First-principles data

- WVS3Te (P3m1), As incorporated on the S sublattice (site 5 of 6), site fraction 1/18: r2SCAN+D3(BJ) electronic DOS in a window of about ±0.4 eV centered on the Fermi energy 0.241 states/eV per atom, DOS spin polarization near E_F -33.36 %, total magnetization of the cell 4.17 Bohr magnetons, highest spin magnetic moment among all atomic sites 0.918 Bohr magnetons
- Ba4GeTeI2 (P2/m): SG4 Voigt–Reuss–Hill shear modulus 11.75 GPa, E_VRH 29.61 GPa, Hill-averaged Poisson ratio 0.260, longitudinal wave speed c_L in a polycrystal 2.712 km s⁻¹, polycrystalline shear wave velocity 1.544 km s⁻¹, Debye temperature from elastic constants 146.7 K
- Na3GaI4 (I4/mmm): WC hole effective mass (harmonic mean over directions) 0.352 m₀
- TiRh5As (P4/mmm), neutral Rh-on-Ti antisite, 28-atom cell, from the pure elements: vdW-DF3-opt2 (remark: doubtful: it includes the strain energy of another functional's geometry) E_form 3.10 eV
- PtZn3 (Pmmn), Au incorporated on the Pt sublattice, site fraction 1/8: DFT-r2SCAN electronic DOS in a window of about ±0.4 eV centered on the Fermi energy 0.260 states/eV per atom
- Co5NiAl6 (P2/m), (100) face, thickness t = 18.0 Å: PET-OMAD-S (machine-learned potential) specific surface energy 2.17 J/m²
- Fe3AlSi2 (P6/mmm): optPBE-vdW total magnetic moment per atom 0.66 μ_B/atom
- CaLa5S8 (I-4), neutral native S interstitial, 28-atom supercell, referenced to the pure elements: DFT-r2SCAN E_form 0.38 eV